Computed values

Crystal, Symmetry, Method, Formation energy per atom [eV atom⁻¹], experimental value
C₂₀H₁₈O₂, No. 14, r²SCAN+rVV10, -0.09, -
Ca1 Ga2 La1 Pt8, No. 191, r²SCAN, -0.89, -
Pd2Zn3Al, C2/c, r²SCAN, -0.50, -
Ag2 In1 Sn2, No. 2, r²SCAN, 0.09, -
silver telluride, No. 164, r²SCAN+rVV10, -0.07, Ag2Te (P21/c): formation enthalpy = -37.2 kJ/mol (298 K)
Bi1 O8 Sc1 V2, No. 164, r²SCAN, -2.54, -
Ag2NbF8, C2/m, r²SCAN+rVV10, -2.41, -
SnTe3, P4/mmm, r²SCAN+rVV10, -0.09, -